[GFN1-xTB (tight binding)] BN (space group P-6m2), +3% biaxial strain in the (0001) plane, other dimensions held: strain energy per atom = 51.21 meV atom⁻¹, mean in-plane stress σ_∥ (positive = tensile) = 27.45 GPa